rhombohedral Ti5C4Bi [R-3m] was studied in r2SCAN, where its formation energy from the elements equals -0.81 eV atom⁻¹. Within r2SCAN, monoclinic CaMnB2O6 [C2/c] is found to have a formation energy from the elements of -2.58 eV atom⁻¹.